{"formula": "gas-phase dissociation AlMe2(hmds) → AlMe2 + hmds", "case": "hmds: bis(trimethylsilyl)amido", "xc": "B2GP-PLYP-D3(BJ)//ωB97X-D3(BJ)", "remark": "not checked against measurements", "BDE at 0 K [eV]": 4.95}
{"formula": "gas-phase dissociation SbH(tBu)2 → SbH(tBu) + tBu", "xc": "B2GP-PLYP-D3(BJ)//ωB97X-D3(BJ)", "remark": "not checked against measurements", "BDE at 0 K [eV]": 2.02}
{"formula": "the gas-phase dissociation ScCp2(SH) → ScCp(SH) + Cp", "xc": "ωB97M-V//ωB97X-D3(BJ)", "remark": "not checked against measurements", "BDE at 0 K [eV]": 4.31}
{"formula": "gas-phase dissociation Mo(EtCp)H2 → MoH2 + EtCp", "xc": "CCSD(T)//ωB97X-D3(BJ)", "remark": "not checked against measurements", "BDE at 0 K [eV]": 3.62}
{"formula": "the gas-phase dissociation Ru(CO)(tBu-dad) → Ru(tBu-dad) + CO", "case": "tBu-dad: 1,4-di-tert-butyl-1,4-diazabutadiene", "xc": "B2GP-PLYP-D3(BJ)//ωB97X-D3(BJ)", "remark": "not checked against measurements; a ground state's spin is unsure", "BDE at 0 K [eV]": 2.86}
{"formula": "the gas-phase dissociation MoCpH(CO) → MoCpH + CO", "xc": "CCSD(T)//ωB97X-D3(BJ)", "remark": "not checked against measurements; some of this molecule's thresholds have a large triples correction; a ground state's spin is unsure", "BDE at 0 K [eV]": 1.85}
{"formula": "the gas-phase dissociation CoH(cod) → Co(cod) + H", "case": "cod: 1,5-cyclooctadiene", "xc": "ωB97M-V//ωB97X-D3(BJ)", "remark": "not checked against measurements; a ground state's spin is unsure; spin-contaminated", "BDE at 0 K [eV]": 2.81}
{"formula": "gas-phase dissociation LaCl3(PMe3) → LaCl2(PMe3) + Cl", "xc": "ωB97M-V//ωB97X-D3(BJ)", "remark": "not checked against measurements", "BDE at 0 K [eV]": 5.70}